Simulation summary

- monoclinic HfO2 [P21/c, No. 14], Hf-site Re, net magnetization 2 μB (q = -1), 3 μB (q = -2): HSE06 hybrid DFT (remark: a lower electronic state was found; one charge is never the lowest (negative U); the spin is unsure; the carrier changes its orbital on the way; one vibration describes it poorly; the host also self-traps holes; from an extrapolated curve; such barriers missed their lab check, and real ones can be far lower) ΔEb for h⁺ capture (Marcus), initial charge state -2 0.58 eV
- β-Si3N4, Si-site Au, net magnetization 1 μB (q = 0), 0 μB (q = -1): HSE06 hybrid DFT (remark: the spin is unsure; such barriers missed their lab check, and real ones can be far lower) ΔEb for h⁺ capture (Marcus), initial charge state -1 0.16 eV
- diamond cubic Si [Fd-3m], Bi on Si's site next to Zn on Si's site, net spin 1 μB at charge 0 and 0 μB at charge -1: HISS (remark: the carrier changes its orbital on the way; such barriers missed their lab check, and real ones can be far lower) ΔEb for e⁻ capture (Marcus), initial charge state 0 1.02 eV, ΔEb for h⁺ capture (Marcus), initial charge state -1 0.10 eV
- 4H-SiC [P63mc], vacancy of C next to a vacancy of C, on the quasi-cubic site of C and the quasi-cubic site of C, net spin 0 μB at charge 0 and 1 μB at charge -1: r2SCAN meta-GGA (remark: such barriers missed their lab check, and real ones can be far lower) ΔEb for e⁻ capture (Marcus), initial charge state 0 0.04 eV, ΔEb for h⁺ capture (Marcus), initial charge state -1 1.42 eV